First-principles data

Calculations on monoclinic LaAs₂ (P2₁/c, #14) (temperature: 800) with Boltzmann equation in r2SCAN+rVV10 yield a mean fractional phonon linewidth at T = 800 K from r²SCAN Boltzmann transport calculations of 3.82 %.